Computed values

With r²SCAN+rVV10, we obtain for a free-standing (111) film of 5 cation layers cut from monoclinic (P21/c) ZrO2 (with 1 H2O taken up on each face per 49 Å² cell) (remark: not checked against measurements; sensitive to the arrangement of H) a magnitude of the difference between its faces' vacuum levels of 0.00 eV and a change in ionisation energy from the bare film (from the bulk band edge, mean of both faces) of -0.14 eV.
Calculations on TMA/Nb(110) (clean surface) (coverage 0.81 × 10¹⁴ cm⁻², molecular state) with vdW-DF2 (remark: the same calculation in r2SCAN+rVV10 missed its lab check; counts from the monomer, though the vapour can be largely dimers; at best metastable, as a reacted form is lower in r2SCAN+rVV10) yield an adsorption energy (negative if bound) of -0.81 eV.
With LAK, we obtain for OsGe2 (space group C2/m) (r2SCAN structure, axes b < c < a) (remark: its Fermi surface is small, so slight doping could change this greatly; it has a gap, or nearly one, in some functional, so may be no metal) a mean Fermi velocity of 1.95 ×10⁵ m/s.
With transition-state theory on ωB97M(2)//PBE0-D3(BJ), we obtain for the gas-phase reaction BCl2(NiPr2) → BHCl2 + iPrN=CMe2 (remark: not checked against measurements) a log10 of the high-pressure rate constant in s⁻¹ (200 °C) of -10.0, a log10 of the high-pressure rate constant in s⁻¹ (300 °C) of -5.9 and a log10 of the high-pressure rate constant in s⁻¹ (400 °C) of -2.9.
With r2SCAN, we obtain for interstitial O in a stack of amorphous Al2O3 between Ru(0001) electrodes (8.3 Å from the electrode's outer plane at interface 1, in the amorphous Al2O3, 10.5×10¹³ per cm²) (remark: one site in one model) a charge state at the electrode's Fermi level of -2 e, a number of Bader electrons that the electrode gains from the defect of -0.78, a Bader charge of the O atom of -1.72 e and a length of the O atom's shortest bond, to Al of 1.79 Å.
Calculations on the removal of one surface atom as PtH(g) on H-covered Pt(111) at a coverage of 1.2 H atoms/nm², starting from the clean surface (0.80 nm² supercell) with r²SCAN+rVV10 (remark: not checked against measurements; an upper bound; r2SCAN+rVV10's magnetism here may be an artefact) yield a removal energy (at the easiest site found, with any ligands taken from the surface) of 6.64 eV.
With DD-PBE0 on r²SCAN geometries, we obtain for an extra Ga atom in phosphosilicate glass with one P to eight Si (charge +2, Fermi level at mid-gap, mean over cells' lowest sites) (remark: not checked against measurements; the glass is a bond-switching model) a solution energy (against a free Ga atom) of -0.87 eV.
Calculations on a Zn atom (with a share of the trapped electrons; neighbours O at 1.96, 2.01 and 2.10 Å; nearest metal In at 2.75 Å; 1.94 Å from the defect) at an O vacancy holding one H (charge -1; as H on metal; the missing O was bonded to 2 In and 2 Zn; nearest metals In at 1.7 Å, Zn at 1.9 Å, Zn at 2.0 Å, Zn at 2.6 Å and Zn at 3.3 Å) in amorphous In-Ga-Zn-O (In:Ga:Zn = 1:1:2) with r2SCAN (remark: not checked against measurements; a learned potential made the glass; it may ionize in a larger cell; metals trap two of the electrons, and in HSE06 such forms are almost never as stable as charge +1; includes a lasting rearrangement of the glass; without the cell's charged background, about 0.2 eV higher per unit of positive charge; with the core hole its sign may differ) yield an initial-state Zn 1s binding-energy shift (relative to its element's mean in the defect-free film) of 0.66 eV and an initial-state Zn 1s binding-energy shift (relative to the same atom without the defect) of 0.50 eV.
Calculations on Cr migration by the interstitial mechanism in wurtzite AlN (space group P63mc) (path: the lowest for long-range travel within one plane, charge 0) with PBEsol (remark: a change of spin could lower the barrier; the supercell may bias an open shell's anisotropy; not checked against measurements) yield a slope of the migration barrier with tensile biaxial strain in the (001) plane of 45 meV/%, a slope of the migration barrier with tensile strain under uniaxial stress along [100] (minimum over orientations) of 1 meV/% and a slope of the migration barrier with tensile strain under uniaxial stress along [100] (maximum over orientations) of 44 meV/%.
With HSE06-D3(BJ)//r²SCAN+rVV10, we obtain for the etch step (*N)2(*NH)SiF + H2S(g) → (*N)2SiF(SH)···*NH2 (H2S adding across the Si-N back bond (to *NH)) on (0001)-oriented β-Si3N4 covered by NH2 and NH species at respective areal densities of 6.0 and 6.0 per nm² (cell area 1.50 nm²) (remark: r2SCAN+rVV10 missed its lab check on barriers) an activation barrier (from the adsorbed state) of 1.34 eV, a transition-state energy (relative to the separated reactants) of 1.01 eV, a reverse barrier (from an intermediate) of 0.73 eV and an overall barrier (largest rise from any state to a later one) of 1.34 eV.
Calculations on fcc Ir(100) with one adsorbed Al atom per cell (118 Å² surface cell) with PBEsol with spin–orbit coupling + Boltzmann transport (remark: the same calculation in r2SCAN missed its lab check) yield a diffuseness 1 - p of electron scattering (share of drift momentum lost, 0 if specular) of 0.400, an added resistivity times thickness per surface of a thick film of 3.07 μΩ cm nm, a diffuse-scattering cross-section per defect of 15.5 Å² and a rise in resistivity times thickness over the clean surface's, scaled to one defect per nm² of 1.19 μΩ cm nm.
Calculations on the N-N pair (N(O)–N(O)) in bixbyite In2O3 (space group #206) (charge +3, spin 1/2, about C1 symmetry, nucleus: In with 5 O at 2.09 to 2.20 Å and 1 N at 2.45 Å, 2.45 Å from the atom with the most spin) with HSE06 (remark: the isotropic part lacks core polarization) yield an isotropic ¹¹⁵In hyperfine coupling a of 82.9 MHz and an axial ¹¹⁵In hyperfine coupling b (A∥ = a + 2b) of 17.0 MHz.
With r2SCAN, we obtain for crystalline Si3Ge (P-4m2) with 3.8×10²⁰ cm⁻³ of B impurities at 3.12% Ge-site occupancy (ordered alloy supercell, periodic charge-neutral doping, pristine r2SCAN lattice constants, SOC not included) (remark: not checked against measurements) an energy of the conduction valley at 0.33 of the way from Γ to Z relative to the band edge (undoped host) of 0.189 eV and a change on doping in the energy of the conduction valley at 0.33 of the way from Γ to Z relative to the band edge of -0.011 eV.
With transition-state theory on ωB97M-V//r²SCAN+rVV10, we obtain for the reaction OH* + aniline → NHPh* + H2O on (0001) facet of hexagonal La2O3 bearing 10.0 hydroxyl (OH) groups per square nanometer (at a gas pressure of 10 Pa, in a 1.20 nm² simulation cell) (remark: r2SCAN+rVV10 missed its lab check on sticking probabilities; includes a rearrangement of the surface; the slab has a lower form; the surface has many forms, and lower ones may exist) a Arrhenius activation energy of the reaction from the adsorbed state (250 °C) of 0.41 eV and a log10 of the rate constant of the reaction from the adsorbed state in s⁻¹ (250 °C) of 8.6.
With r²SCAN-D4/SMD//B3LYP-D4, we obtain for the GeH2(OH)-SiH3 + H2O2 reaction in water (Ge–Si bond oxidation, cluster model of SiGe) (microsolvated by 3 additional H2O, c(etchant) = 1 mol/L, oxidation in multiple steps) (remark: this method missed its lab check; ωB97M-V's barriers for Ge and SiGe are far above those from measured etch rates) a Gibbs energy barrier at 25 °C (largest rise from the reactants or any minimum reached first) of 64.9 kJ/mol and a log10 of the Eyring rate per bond in s⁻¹ (25 °C, 1 mol/L of etchant) of 1.4.
With PBE0-D3(BJ), we obtain for the gas-phase reaction Bi(NEtMe)3 + H2O → Bi(NEtMe)2(OH) + HNEtMe a magnitude of the transition state's imaginary frequency of 894 cm-1, a O-H distance in the transition state (breaking bond) of 1.260 Å, a Bi-N distance in the transition state (breaking bond) of 2.314 Å, a N-H distance in the transition state (forming bond) of 1.227 Å and a Bi-O distance in the transition state (forming bond) of 2.601 Å.
Calculations on Ru adatoms on a Ru(10-15) slab (supercell area of 1.35 nm²) with RPBE//rev-vdW-DF2 (remark: not checked against measurements; lies above a mixture of thinner and denser layers in rev-vdW-DF2) yield a mean formation energy per adsorbate (3.0 per nm², against Ru(s)) of 0.05 eV, a mean formation energy per adsorbate (11.8 per nm², against Ru(s)) of 0.04 eV and a mean formation energy per adsorbate (14.8 per nm², against Ru(s)) of 0.06 eV.
Calculations on the gas-phase dissociative ionization e⁻ + GeH(NMe2) → GeH⁺ + NMe2 + 2 e⁻ with CCSD(T)//ωB97X-D3(BJ) (remark: not checked against measurements) yield a thermochemical threshold energy at 0 K of 11.18 eV.
With HSE06 (partly with r²SCAN force constants) + T-matrix and Boltzmann transport, we obtain for C-site Zr (Zr(C)) in 4H-SiC (4H lattice with 1·10²⁰ cm⁻³ Zr_C(k) centers, off-site geometry, +1 charge state, 1 unpaired electron each, ignoring phonon scattering by electrons and holes, average over x, y and z) (remark: the same calculation in r2SCAN missed its lab check on dopants that give free carriers; the defect's scattering is probably a little low; leaves out scattering by the defect's spin or reorientation; from a small supercell, whose images affect the defect strongly) a reduction of the lattice thermal conductivity at 300 K of 70 % and an added thermal resistivity at 300 K of 5.0 m K/kW.
With scalar-relativistic CCSD(T), we obtain for an isolated pair of neutral Se and Bi atoms (lowest electronic state found, relative to the separate atoms) (remark: not checked against measurements) an interaction energy (0.8 Å apart) of 648.8 eV, an interaction energy (0.9 Å apart) of 399.7 eV and an interaction energy (1 Å apart) of 250.3 eV.
With r²SCAN+rVV10, we obtain for the etch step (*O)2SiF2 + NH3(g) → (*O)SiF2(NH2) + *OH (NH3 breaking the Si-O back bond; once the site has reacted with 1 HF) on amorphous SiO2 with 4.1 OH per nm² (at the Si that starts bonded to F at 1.57, F at 1.58, O at 1.59 and O at 1.61 Å, whose 1.59 Å bond breaks, 1.45 nm² cell) (remark: one patch of a glass that a learned potential made; one site of one small amorphous model; other bonds change too; the surface is metastable, as it has a lower form) a zero-point correction to the reaction energy (from the separated reactants to the product) of 0.08 eV.
With DD-PBE0 on HSE06 geometries, we obtain for C on N's site in h-BN (space group P63/mmc) (at the measured lattice, charge 0, spin 1/2, about D3h symmetry, nucleus: C with 3 B at 1.51 Å, part of the defect and with the most spin) an isotropic ¹³C hyperfine coupling a of 28.7 MHz, an axial ¹³C hyperfine coupling b (A∥ = a + 2b) of 55.1 MHz and a net spin on the atom (in its Voronoi cell) of 0.618 electrons.
With r2SCAN, we obtain for a near-interface Ga vacancy with 3 added H in an amorphous Al2O3/amorphous InGa3Zn2O8 stack (2.2 Å into the a-InGa3Zn2O8 from interface 1) (remark: one site in one model; includes a wider rearrangement of the stack; not checked against measurements) a binding energy (positive if bound) relative to 3 separate atoms of interstitial H 5.5 Å into the amorphous InGa3Zn2O8 (Fermi level at the VBM of amorphous InGa3Zn2O8) of -0.71 eV.
With optB88-vdW//rev-vdW-DF2, we obtain for the (130) face of Sc1 Si1 (space group #63) (outer planes as cut: Si/Sc/Sc/Si at depths of 0.0/0.4/0.8/1.2 Å, axes: 4.0 × 9.9 × 3.7 Å) (remark: not checked against measurements) a work function of 4.2 eV.
Calculations on an O atom (bonded to 4 Zn; 2.98 Å from the defect) at an O vacancy holding one H (charge +1; as H on metal; the missing O was bonded to 4 Zn; nearest metals Zn at 1.8 Å, Zn at 1.9 Å, Zn at 1.9 Å, Zn at 2.7 Å and Ga at 3.8 Å) in amorphous gallium-zinc oxide (1:5 Ga:Zn) with r2SCAN (remark: not checked against measurements; a learned potential made the glass; without the cell's charged background, about 0.2 eV higher per unit of positive charge; with the core hole its sign may differ) yield an initial-state O 1s binding-energy shift (relative to its element's mean in the defect-free film) of 0.09 eV and an initial-state O 1s binding-energy shift (relative to the same atom without the defect) of 0.13 eV.
With RPBE//rev-vdW-DF2, we obtain for Ti(NH)Br adsorbed on the N/Ti-terminated TiN(100) surface (remark: the same calculation in rev-vdW-DF2 missed its lab check) a formation energy (against Ti(s), HBr(g), NH3(g) and H2(g)) of -1.62 eV.
With RPBE//rev-vdW-DF2, we obtain for an adlayer of atomic I on Ru/Si-terminated CsCl-type RuSi(110) (0.97 nm² cell) (remark: not checked against measurements) a mean formation energy per adsorbate (1.0 per nm², against I2(g)) of -1.12 eV, a mean formation energy per adsorbate (2.1 per nm², against I2(g)) of -1.14 eV, a mean formation energy per adsorbate (3.1 per nm², against I2(g)) of -1.12 eV, a mean formation energy per adsorbate (4.1 per nm², against I2(g)) of -1.13 eV, a mean formation energy per adsorbate (5.1 per nm², against I2(g)) of -0.91 eV and a mean formation energy per adsorbate (6.2 per nm², against I2(g)) of -0.78 eV.
Calculations on an O atom (bonded to 3 Ga; 3.40 Å from the defect) at an O vacancy holding one H (charge +1; as H on metal; the missing O was bonded to 3 Ga; nearest metals Ga at 1.7 Å, Ga at 1.9 Å, Ga at 2.1 Å, Ga at 3.3 Å and Ga at 3.4 Å) in amorphous Ga2O3 with r2SCAN (remark: such values missed their lab check; a learned potential made the glass) yield a quadrupole coupling C_Q of ¹⁷O of 5.36 MHz and a field-gradient asymmetry η of 0.05.
With optB88-vdW//rev-vdW-DF2, we obtain for the (111) surface of PtAl2 (space group Fm-3m) (outer planes as cut: Al/Pt/Al/Al at depths of 0.0/0.9/1.7/3.4 Å) (remark: not checked against measurements) a surface energy of 1.3 J/m2.
With RPBE//rev-vdW-DF2, we obtain for loss of one H atom from adsorbed SiHCl3 to the surface, forming SiCl3* and H*, on Si-terminated CoSi2(111) an energy of the transition state relative to the gas-phase reactant of 0.95 eV.
Calculations on an O atom (neighbours Zn at 1.96 Å (which has 4 O), In at 2.07 Å (5 O), In at 2.12 Å (5 O); 2.57 Å from the defect) at interstitial H (charge -1; as H on metal; nearest metals Zn at 1.7 Å, In at 1.8 Å, Zn at 2.7 Å, Zn at 2.8 Å and Zn at 2.8 Å) in amorphous indium-zinc oxide (1:1 In:Zn) with HSE06 on r²SCAN geometries (remark: such values missed their lab check; a learned potential made the glass; usually not the lowest form at this charge) yield a quadrupole coupling C_Q of ¹⁷O of 6.18 MHz and a field-gradient asymmetry η of 0.58.
With PBE0-D3(BJ)//ωB97X-D3(BJ), we obtain for the gas-phase dissociative electron attachment e⁻ + GeMe(OH)3 → Ge(OH)3⁻ + CH3 (remark: not checked against measurements) a thermochemical threshold energy at 0 K of 1.01 eV.